DFT results

1. sapphire (alumina), F_O–Zr_Al, charge -1, spin 1/2, about C1 symmetry, nucleus: F with 1 Al at 1.73 Å and 1 Zr at 2.11 Å, part of the defect, 2.11 Å from the atom with the most spin: hybrid DFT (HSE06) N↑ − N↓ in the atom's Voronoi cell 0.063 electrons, p-orbital spin population in the atom's PAW sphere 0.021 electrons
2. amorphous oxide of In and Ga in the atomic ratio 2:1, O atom (bonded to 1 In and 2 Ga; to 2 In and 2 Ga without the defect; 3.16 Å from the defect) at two interstitial H from a split H2 (charge 0; as one H on metal and a hydroxyl; the metals nearest to either H are In at 1.7 Å, Ga at 2.5 Å, In at 2.7 Å, In at 2.8 Å and In at 3.0 Å): HSE06 on r2SCAN geometries (remark: such values missed their lab check; a learned potential made the glass) C_Q(¹⁷O) 5.34 MHz
3. Hf₀.₂₅Zr₀.₇₅O₂ + 6.25 at.% Sr (cation basis), orthorhombic Pbca, antipolar, with 3.12% of O sites empty to balance the dopant charge, stress-free, one quasi-random Zr23Hf7Sr2O62 cell: DFT (LDA) (remark: not checked against measurements) shortest cell edge in the pseudocubic setting 4.978 angstrom, second-longest pseudocubic lattice parameter 5.073 angstrom, length of the longest pseudocubic cell edge 5.229 angstrom
4. the reaction HfCp2(NH)Cl2* → HfCp2(NH)Cl* + Cl* on Hf/N-terminated HfN(100): rev-vdW-DF2 (remark: the saddle has no imaginary mode on a rigid slab) Hf-Cl bond length in the transition state (breaking bond) 3.61 angstrom, Q_ads^TS (Bader, net) -2.30 e, zero-point energy correction to the forward activation energy -0.07 eV